First-principles data

PBEsol at r2SCAN's lattice predicts that carbon on the silicon site (CSi) in low quartz (SiO<sub>2</sub>) (charge +1, C1 symmetry) has a mean separation of the defect's carbon atom from 3 neighbouring oxygen atoms of 1.286 angstrom.